First-principles data

| Compound | Symmetry | Case | Functional | Remark | Result |
|---|---|---|---|---|---|
| NbHf2TiO8 | Cmm2 | Nb_{Hf}^{×} defect (site 1 of 2), 24-site supercell | optB86b-vdW+U | - | DOS near EF (about ±0.4 eV) 0.254 states/eV per atom; spin polarization near the Fermi level 42.45 %; total spin moment ms of the cell 1.012 Bohr magnetons; max. atomic spin moment ms 0.467 Bohr magnetons |
| NiNa2H4 | I4/mmm | Pd_{Ni} defect, 1 in every 9 substituted | r²SCAN | - | unit cell dimension a 3.470 angstrom; lattice parameter c 11.35 angstrom; mean dopant–neighbour distance over the 6 closest atoms 1.818 angstrom; change in average atomic volume 1.689 % |
| Al2Ir2Fe2MnTi | P-4m2 | - | r²SCAN | doubtful | unit cell dimension a 4.272 angstrom; lattice parameter c 5.948 angstrom |
| OsCs2O2F4 | C2/m | F_{i}^{×} defect, 36-site supercell | r²SCAN+D3(BJ)-ATM | doubtful: differences from other cells or methods may come from unequal k-meshes, smearings or other settings | max. atomic spin moment ms 0.222 Bohr magnetons |